monoclinic zirconium oxide, manganese replacing zirconium, charge 0, spin 3/2, about C1 symmetry, nucleus: Zr with 7 O at 2.06 to 2.28 Å, 3.3 Å from the atom with the most spin | DD-PBE0 on HSE06 geometries (remark: hardly checked against measurements for such a metal; the isotropic part is numerically unsure by about 3 MHz; the isotropic part lacks core polarization) | ⁹¹Zr isotropic hyperfine coupling constant -3.52 MHz